Computed values

EV93 predicts that La₃TiAl₂O₉ (space group P-3m1) (at p = 12 GPa) has a net magnetization of 0.07 μB/atom.

hybrid DFT (HSE06) gives V₅InC₂ (space group Immm) a density of states within about 0.2 eV of the Fermi energy of 0.332 states/eV per atom.